Compound, Symmetry, Case, Method, Remark, Result
Li5CrCl8, Cmmm, "neutral Cr-on-Li antisite (site 2 of 2), 28-atom cell", LDA, -, net spin moment of the cell 11 μB; largest spin moment on one atom 3.769 μB
gamma′-TiCo3, -, -, PBEsol, -, density of states within about 0.4 eV of the Fermi level 1.163 states/eV per atom; spin polarisation near the Fermi level -55.44 %; largest spin moment on one atom 1.081 μB
Pt2Ni3, "R-3m, No. 166", -, r2SCAN, -, density of states within about 0.4 eV of the Fermi level 0.927 states/eV per atom; spin polarisation near the Fermi level -63.06 %; largest spin moment on one atom 1.003 μB
In2Ga2S3Se, "Cm, No. 8", -, rev-vdW-DF2, -, volume 25 Å³/atom
WTe2, P-6m2, "sheet, 2 layers", r2SCAN, -, ionization energy 4.8 eV
Ba3ScTi2O9, P-3m1, -, HSE06, -, density of states within about 0.4 eV of the Fermi level 0.239 states/eV per atom; spin polarisation near the Fermi level -84.68 %; largest spin moment on one atom 0.235 μB
La2Zn2CdGa2, "C2/m, No. 12", -, LDA, -, volume 21 Å³/atom
TiCuAl4, "I4/mmm, No. 139", "Fe incorporated on the Cu sublattice (Fe_Cu), 1 in 4", PBEsol, -, substitution energy 0.1 eV
Sr2MgIn2, "P4/mbm, No. 127", "Sn incorporated on the In sublattice (Sn_In), 1 in 12", PBEsol, -, density of states within about 0.4 eV of the Fermi level 0.829 states/eV per atom
Ga2Al6As5Sb3, "Cm, No. 8", "neutral Ga vacancy (V_Ga) (next to 2 As and 2 Sb), 32-atom cell, from the pure elements", PBEsol, doubtful, formation energy 2.4 eV
V13W3, "Amm2, No. 38", "Ti incorporated on the W sublattice (Ti_W) (next to 12 V and 2 W), 1 in 6", PBEsol, -, density of states within about 0.4 eV of the Fermi level 1.425 states/eV per atom
InSbSe3, -, 2D sheet, HSEsol, -, calculated widest gap near the Fermi level 1.132 eV; calculated gap between filled and empty levels 1.132 eV